First-principles data

DFT-HSE06 gives a pair made of Na incorporated on the Sn sublattice and a missing O atom in romarchite (SnO) (remark: shallow levels aren't counted) an energetically favoured charge state throughout the gap of 1 e.
DFT-HSE06 gives F incorporated on the O sublattice in ZnO (remark: shallow levels aren't counted) an energetically favoured charge state throughout the gap of 1 e.
DFT-HSE06 predicts that a pair made of S incorporated on the N sublattice and Si incorporated on the Ga sublattice in GaN (remark: shallow levels aren't counted) has an energetically favoured charge state throughout the gap of 2 e.
DFT-HSE06 gives interstitial H in tetragonal SrTiO3 (I4/mcm) (remark: sensitive to the host's soft mode; the perfect host can distort, which the reference lacks; shallow levels aren't counted) an energetically favoured charge state throughout the gap of 1 e.
DFT-HSE06 gives Sn on In's site next to interstitial H in InGaZnO4 (P2/m) (an ordered alloy) (remark: shallow levels aren't counted) an energetically favoured charge state throughout the gap of 2 e.
DFT-HSE06 predicts that C on Si's site in 3C-SiC (F-43m) (remark: shallow levels aren't counted) has an energetically favoured charge state throughout the gap of 0 e.
DFT-HSE06 predicts that a pair made of Al incorporated on the Zn sublattice and N incorporated on the Te sublattice in ZnTe (remark: shallow levels aren't counted) has an energetically favoured charge state throughout the gap of 0 e.
DFT-HSE06 gives a pair made of a Bi substitutional and an In substitutional in Ge (remark: shallow levels aren't counted) an energetically favoured charge state throughout the gap of 0 e.
DFT-HSE06 gives a pair made of O incorporated on the S sublattice and Ta incorporated on the W sublattice in 2H-WS2 (P63/mmc, hexagonal) (remark: shallow levels aren't counted) an energetically favoured charge state throughout the gap of -1 e.
DFT-HSE06 gives a pair made of Si incorporated on the Ga sublattice and Zn incorporated on the Ga sublattice in CuAu-I ordered GaInAs2 (P-4m2, tetragonal) (an ordered alloy) (remark: shallow levels aren't counted) an energetically favoured charge state throughout the gap of 0 e.
DFT-HSE06 predicts that a pair made of C incorporated on the As sublattice and interstitial Li in GaAs (remark: shallow levels aren't counted) has an energetically favoured charge state throughout the gap of 0 e.
DFT-HSE06 gives Si on In's site next to Zr on In's site in bixbyite In2O3 (Ia-3) (remark: shallow levels aren't counted) an energetically favoured charge state throughout the gap of 2 e.